Q: What does AK13 give for MnGaNO (Pca2_1) (at the lattice parameters of ZnGaNO)?
A: The largest spin moment on one atom is 4.509 μB and the median energy of the optical transitions is 8.227 eV.

Q: What does HSE give for Ba2PtNiSb2 (P-6m2) (remark: without LO-TO splitting)?
A: The highest zone-center phonon is 193 cm-1.

Task: estimate the N12 result for K4AuCuAsP (Cm).
Answer: volume 27.4 Å³/atom

Task: estimate the PET-OMAD-S (machine-learned potential) result for ordered GeS0.5Te1.5 (P-3m1) (remark: doubtful: it includes the strain energy of another functional's geometry).
Answer: formation energy -0.01 eV/atom

Q: What does PBEsol+D3(BJ) give for C4H8N2S2 (C2/c) (2 GPa)?
A: The electron effective mass is 1.25 m_e.

Q: What does HSE give for Ca4Zr3O10 (I4/mmm) (at 2 GPa)?
A: The volume is 13.9 Å³/atom.

Task: estimate the GGA-PBEsol result for BeAg2GeS4 (I-4).
Answer: formation energy -0.45 eV/atom

Task: estimate the r2SCAN+rVV10 result for ordered Ta0.5Nb1.5CoSi2 (Cm).
Answer: theoretical band gap 0.00 eV

Measurements on SrTiO3 (perovskite, Pm-3m) find a density of 5.12 g/cm³ (from unit-cell volume).
Task: estimate the r²SCAN result for SrTiO3 (Imma).
Answer: density 5.088 g/cm³, mean distance to the nearest neighbour 2.097 Å, lattice constant a 5.532 Å, lattice constant b 7.818 Å, lattice constant c 5.539 Å and mean distance from the Sr site to its 8 nearest neighbours 2.729 Å

Q: What does HSE give for Co4NiPt4Cu (Cm)?
A: The magnetic moment is 1.03 μB/atom.

Task: estimate the HSEsol result for Ti4GaC2O (P-6m2).
Answer: density of states within about 0.2 eV of the Fermi level 0.270 states/eV per atom

Q: What does r²SCAN give for Ca3PdGa3Ge2 (P-62m) (biaxial ε∥ = +2%, (0001) plane)?
A: The strain normal to the (0001) plane is -1.142 %.

Task: estimate the HSE result for Mo4AuGeC2 (P-6m2) (-0.8% uniaxial strain along [11-20]).
Answer: density of states within about 0.2 eV of the Fermi level 0.395 states/eV per atom, energy relative to the unstrained cell 0.706 meV/atom and uniaxial stress, positive in tension -2.211 GPa

Task: estimate the LDA result for Pb2CdBeS4 (P3m1) (remark: doubtful: it includes the strain energy of another functional's geometry).
Answer: formation energy -0.50 eV/atom

Task: estimate the r2SCAN+D3(BJ) result for ZrS2 (P6_3mc).
Answer: hole mass (harmonic mean over directions) 0.883 m_e

Task: estimate the GGA-PBEsol result for Ca2LaPt2PdGe3 (Amm2) (at the lattice parameters of Ca2LaPt2PdSn3).
Answer: mean distance to the nearest neighbour 2.840 Å